DFT results

We ran PET-OMat-S+D3(BJ) (machine-learned potential) on Hg3Al3S3IBr2 (P31m) (remark: doubtful: the cell and its end members may not have kept one structure) and found that its mixing enthalpy with respect to P3m1 HgAlSBr and P3m1 HgAlSI is -4.551 meV per atom.